Simulation summary

180° domain wall on the (010) plane of Pca2_1 HfO2, Pbca-type wall configuration (polar layers in register, tetragonal pattern reversed) at a biaxial strain of -2% across the polar axis
functional: r2SCAN+rVV10
l_av(Hf), domain interior: 2.125 Å
avg. Hf bond length, DW region: 2.124 Å
average Hf bond length in the activated state for wall propagation: 2.161 Å